Formula; Space group; Case; Method; Remark; Surface energy γ [J m⁻²]; experimental value
Zr4FeGa(110) surface; P4/mcc; 4.6 Å slab; PBEsol; -; 1.82; -
Ba4PoI4(110) surface; C2/m; 9.2 Å slab; PBEsol; -; 0.42; -
Cd2Hg2STe3(11-20) surface; R3m; 11.2 Å slab; LDA; doubtful: it includes the strain energy of another functional's geometry; 0.26; -
TiTaCN(11-20) surface; R3m; 4.6 Å slab; HSE06; doubtful: it includes the strain energy of another functional's geometry; 3.33; -
Sr3In2As4(010) surface; C2/m; 8.7 Å slab; SevenNet-l3i5 (machine-learned potential); -; 0.61; -
NbRu2RhAl2; P4mm; (110) surface, 4.3 Å film; r²SCAN+SOC; doubtful: it includes the strain energy of another functional's geometry; 2.27; -
SrMg2As2; P-3m1; (10-11) surface, 10.1 Å film; rSCAN; doubtful: it includes the strain energy of another functional's geometry; 0.54; -
alpha-cristobalite silica(001) surface; P41212; 5.3 Å slab; HSE06; -; 2.14; SiO2 (phase not stated): mean surface energy = 0.2577 J/m² (powder, filler surface in air, sum of dispersion and polar components, gravimetric wetting measurement)
CoNiCu2(11-20) surface; R3m; 3.7 Å slab; PBEsol; -; 2.35; -
In5P2Sb3; Immm; (010) surface, 5.8 Å film; SevenNet-l3i5 (machine-learned potential); -; 0.19; -
Ti2VSn; P4/mmm; (110) surface, 11.7 Å film; PBEsol; -; 1.76; -
TiRuAgAl; I-4m2; (100) surface, 3.7 Å film; HSEsol; doubtful: it includes the strain energy of another functional's geometry; 1.62; -
Sr2PdGa10(101) surface; I4/mmm; 12.9 Å slab; PET-OMAD-S (machine-learned potential); -; 0.79; -
TaNi4Ga(100) surface; C2/m; 8.5 Å slab; LDA; doubtful: it includes the strain energy of another functional's geometry; 2.20; -
EuIrSn2(010) surface; Cmcm; 11.0 Å slab; CHGNet 0.3.0 (machine-learned potential); -; 0.32; -
Zr2Ta3Ge4(010) surface; P21/c; 3.5 Å slab; r²SCAN+SOC; doubtful: it includes the strain energy of another functional's geometry; 2.19; -
YHOSe(100) surface; P21/m; 20.6 Å slab; r²SCAN+D3(BJ)-ATM; -; 0.65; -
BeCu2Br4(100) surface; I-42m; 14.0 Å slab; PET-MAD-S 1.6 (machine-learned potential); -; 0.15; -
TaPt2(010) surface; Immm; 9.8 Å slab; BLYP; doubtful: it includes the strain energy of another functional's geometry; 2.04; -
KAsF6 (potassium hexafluoroarsenate); C2/m; (010) face, 7.7 Å slab; r²SCAN; -; 0.09; -
TiMoC; R3m; (11-20) surface, 4.5 Å film; PET-OMat-S (machine-learned potential); -; 3.01; -
CaZnIn(10-10) surface; P-62m; 6.3 Å slab; r²SCAN+rVV10; -; 1.01; -
HgZn4SeTe4(010) surface; Cm; 8.6 Å slab; HSE06; -; 0.22; -
MgIrRhAl(110) surface; F-43m; 8.5 Å slab; PBEsol; -; 2.21; -
In2Sn5(100) surface; Immm; 8.5 Å slab; LDA; doubtful: it includes the strain energy of another functional's geometry; 0.50; -
ullmannite-type IrSbS(001) surface; -; 9.0 Å slab; PBEsol; -; 1.32; -
Mg8In3(100) surface; C2/m; 14.4 Å slab; LDA; doubtful: it includes the strain energy of another functional's geometry; 0.81; -
CaRu4Sn6(001) surface; I-42m; 9.8 Å slab; rMS-RPBEl; doubtful: it includes the strain energy of another functional's geometry; 1.40; -
La3AuAg3(100) surface; Imm2; 9.3 Å slab; PBEsol; -; 0.96; -
Mn5Si(10-10) surface; P-62m; 14.7 Å slab; PET-OMat-S (machine-learned potential); -; 2.65; -
HfTa5Mn6(010) surface; Cmmm; 19.4 Å slab; PET-OMat-S (machine-learned potential); -; 2.77; -
AuBiO2; P21/m; (110) surface, 9.2 Å film; r²SCAN; -; 0.86; -